{"compound": "ordered In0.5Ga0.5Te", "space_group": "P-6m2, #187", "system": "neutral Ga vacancy (V_Ga), 32-atom cell", "method": "PBE+D3(BJ)", "remark": "doubtful", "net spin moment of the cell [μB]": 0.159, "largest spin moment on one atom [μB]": 0.009}
{"compound": "GeSi5N8", "space_group": "I-4", "system": "B substituting for Si (site 1 of 2), 1 in 10", "method": "GGA-PBE", "net spin moment of the cell [μB]": 1, "largest spin moment on one atom [μB]": 0.134}
{"compound": "ordered Ge1.5Si1.5N4", "space_group": "P-6, #174", "system": "In at the Si position (In_Si), 1 in 6", "method": "GGA-PBE", "remark": "doubtful", "net spin moment of the cell [μB]": 0.408, "largest spin moment on one atom [μB]": 0.098}
{"compound": "CaMn2Sb2", "space_group": "P-3m1", "system": "Pb substituting for Sb, 1 in 12", "method": "GGA-PBE", "remark": "doubtful", "net spin moment of the cell [μB]": 0.145, "largest spin moment on one atom [μB]": 3.834}
{"compound": "Sb2 Se1 Te2", "system": "neutral Sb vacancy (V_Sb) (next to 6 Te) in a sheet, 35-atom cell", "method": "r²SCAN", "remark": "doubtful", "net spin moment of the cell [μB]": 1}
{"compound": "ordered In0.5Ga0.5S0.5Se0.5", "space_group": "P-6m2, #187", "system": "P at the S position (P_S), 1 in 8", "method": "PBE0", "remark": "doubtful", "net spin moment of the cell [μB]": 0.500, "largest spin moment on one atom [μB]": 0.126}
{"compound": "S8 Sn3 Ti1", "space_group": "R-3m, #166", "system": "P at the S position (P_S) (next to 2 Sn and 1 Ti), 1 in 16", "method": "r²SCAN", "net spin moment of the cell [μB]": 1, "largest spin moment on one atom [μB]": 0.333}
{"compound": "O4 Si1 Zn2", "space_group": "I-42d, #122", "system": "Ga at the Si position (Ga_Si), 1 in 4", "method": "DFT-LDA", "net spin moment of the cell [μB]": 1, "largest spin moment on one atom [μB]": 0.131}
{"compound": "MgZn4O5", "space_group": "Cm", "system": "N substituting for O (site 1 of 5), 1 in 15", "method": "PBEsol+D3", "net spin moment of the cell [μB]": 1, "largest spin moment on one atom [μB]": 0.403}
{"compound": "Ge5 Si6 Sn1", "space_group": "P3m1, #156", "system": "neutral interstitial Ge (Ge_i), 36-atom cell", "method": "PBEsol0", "remark": "doubtful: the moment doesn't fit the electron count, so bands are partly filled on this k-mesh", "net spin moment of the cell [μB]": 0.504, "largest spin moment on one atom [μB]": 0.042}
{"compound": "Sn3SiO8", "space_group": "Cmmm", "system": "neutral Sn vacancy (site 2 of 2), 24-atom cell", "method": "GGA-PBEsol", "net spin moment of the cell [μB]": 4, "largest spin moment on one atom [μB]": 0.568}
{"compound": "NaCl-type CsBr", "system": "neutral Cs vacancy (V_Cs), 32-atom cell", "method": "GGA-PBEsol", "net spin moment of the cell [μB]": 0.977, "largest spin moment on one atom [μB]": 0.091}
{"compound": "cotunnite-type SnCl2", "space_group": "Pnma", "system": "O substituting for Cl (3-fold site), 1 in 16", "method": "rev-vdW-DF2", "net spin moment of the cell [μB]": 1, "largest spin moment on one atom [μB]": 0.273}
{"compound": "As2 Ga1 Li1 Na2", "space_group": "Cmce, #64", "system": "Sn at the As position (Sn_As) (site 1 of 2), 1 in 8", "method": "GGA-PBE", "remark": "doubtful: the moment doesn't fit the electron count, so bands are partly filled on this k-mesh", "net spin moment of the cell [μB]": 0.790, "largest spin moment on one atom [μB]": 0.109}
{"compound": "Al1 N5 Sc3 Y1", "space_group": "Cm, #8", "system": "neutral Sc vacancy (V_Sc) (site 3 of 3), 50-atom cell", "method": "r²SCAN", "remark": "doubtful: the moment doesn't fit the electron count, so bands are partly filled on this k-mesh", "net spin moment of the cell [μB]": 1.599, "largest spin moment on one atom [μB]": 0.450}
{"compound": "Al2 La1 O6 Y1", "space_group": "R32, #155", "system": "Cd at the Al position (Cd_Al), 1 in 8", "method": "DFT-LDA", "net spin moment of the cell [μB]": 1, "largest spin moment on one atom [μB]": 0.104}
{"compound": "O6 Sn1 Sr2 Ti1", "space_group": "I4/m, #87", "system": "neutral Sr vacancy (V_Sr), 30-atom cell", "method": "r2SCAN+D3(BJ)", "remark": "doubtful", "net spin moment of the cell [μB]": 2}
{"compound": "Ge1 N2 O1 Si1", "space_group": "Cm, #8", "system": "Al at the Si position (Al_Si), 16.7% Al", "method": "PBE+D3(BJ)", "net spin moment of the cell [μB]": 0.993, "largest spin moment on one atom [μB]": 0.160}
{"compound": "C4 K1 La1", "space_group": "C2, #5", "system": "neutral C vacancy (V_C) (5-fold site), 24-atom cell", "method": "GGA-PBE", "net spin moment of the cell [μB]": 2, "largest spin moment on one atom [μB]": 1.523}
{"compound": "Cd1 H2 O2", "system": "P at the O position (P_O) in a sheet, 12.5% P", "method": "RPBE", "remark": "doubtful", "net spin moment of the cell [μB]": 1, "largest spin moment on one atom [μB]": 0.265}
{"compound": "ordered Ga0.5Al1.5BN3", "space_group": "P31m, #157", "system": "neutral B vacancy (V_B), 36-atom cell", "method": "rSCAN", "net spin moment of the cell [μB]": 3, "largest spin moment on one atom [μB]": 0.503}
{"compound": "La2CaSnO6", "space_group": "R-3", "system": "Bi substituting for Sn, 1 in 4", "method": "GGA-PBE", "net spin moment of the cell [μB]": 0.924, "largest spin moment on one atom [μB]": 0.180}
{"compound": "ordered Mg0.5Cd0.25Zn0.25S", "space_group": "R3m, #160", "system": "neutral Mg vacancy (V_Mg) (site 2 of 2), 32-atom cell", "method": "r²SCAN", "net spin moment of the cell [μB]": 1.997, "largest spin moment on one atom [μB]": 0.286}
{"compound": "Mo1 S1 Se1", "space_group": "P-6m2, #187", "system": "neutral Mo-on-S antisite defect (Mo_S), under +2% of biaxial strain in the (0001) plane, 24-atom cell", "method": "PBE+D2", "net spin moment of the cell [μB]": 2, "largest spin moment on one atom [μB]": 1.563}